r2SCAN meta-GGA gives GaInMgY (Pmmm, #47) an imaginary part of the interband dielectric function at 3 eV of 10 and an imaginary part of the interband dielectric function at 5 eV of 8.2.
r2SCAN meta-GGA gives Al₄Cu₂La₃ (C2/m, #12) an imaginary part of the interband dielectric function at 0.5 eV of 73, an imaginary part of the interband dielectric function at 0.75 eV of 44, an imaginary part of the interband dielectric function at 1 eV of 33, an imaginary part of the interband dielectric function at 1.25 eV of 29, an imaginary part of the interband dielectric function at 1.5 eV of 27 and an imaginary part of the interband dielectric function at 2 eV of 20.
r2SCAN meta-GGA predicts that Al₂Ru₃Sn (P4/mmm, #123) has an imaginary part of the interband dielectric function at 0.5 eV of 15, an imaginary part of the interband dielectric function at 0.75 eV of 6.2, an imaginary part of the interband dielectric function at 1 eV of 3.5, an imaginary part of the interband dielectric function at 1.25 eV of 2.4, an imaginary part of the interband dielectric function at 1.5 eV of 2.9 and an imaginary part of the interband dielectric function at 2 eV of 7.1.
r2SCAN meta-GGA predicts that AgGa₅Zn₈ (I-4, #82) has an imaginary part of the interband dielectric function at 0.5 eV of 141, an imaginary part of the interband dielectric function at 0.75 eV of 103, an imaginary part of the interband dielectric function at 1 eV of 90, an imaginary part of the interband dielectric function at 1.25 eV of 74, an imaginary part of the interband dielectric function at 1.5 eV of 65 and an imaginary part of the interband dielectric function at 2 eV of 34.
r2SCAN+U predicts that F₁₂Mn₄Sr (Im-3m, #229) has an imaginary part of the interband dielectric function at 0.5 eV of 5.6, an imaginary part of the interband dielectric function at 0.75 eV of 3.8, an imaginary part of the interband dielectric function at 1 eV of 2.3, an imaginary part of the interband dielectric function at 1.25 eV of 1.0, an imaginary part of the interband dielectric function at 1.5 eV of 0.71 and an imaginary part of the interband dielectric function at 2 eV of 0.12.
r2SCAN meta-GGA gives CaIr₂ScZr (I-4m2, #119) an imaginary part of the interband dielectric function at 0.5 eV of 39, an imaginary part of the interband dielectric function at 0.75 eV of 26, an imaginary part of the interband dielectric function at 1 eV of 16, an imaginary part of the interband dielectric function at 1.25 eV of 16, an imaginary part of the interband dielectric function at 1.5 eV of 16 and an imaginary part of the interband dielectric function at 2 eV of 18.
r2SCAN meta-GGA gives AlNiPtZr (F-43m, #216) an imaginary part of the interband dielectric function at 0.5 eV of 55, an imaginary part of the interband dielectric function at 0.75 eV of 49, an imaginary part of the interband dielectric function at 1 eV of 23, an imaginary part of the interband dielectric function at 1.25 eV of 12, an imaginary part of the interband dielectric function at 1.5 eV of 8.1 and an imaginary part of the interband dielectric function at 2 eV of 15.
r2SCAN meta-GGA gives Sr2Zn2Al (Immm) an imaginary part of the interband dielectric function at 3 eV of 6.5 and an imaginary part of the interband dielectric function at 5 eV of 4.1.